First-principles data

r2SCAN+SOC gives the (110) surface of CaMg2Ir (space group Cmcm) (11.7 Å film) a WF of 3.5 eV.
GGA-PBEsol predicts that a neutral vacancy on the Si sublattice (VSi) (site 4 of 5) in C8 Si5 Ta3 (space group Pm, #6) (32-atom supercell, elemental reference states) has a formation energy of 2.3 eV.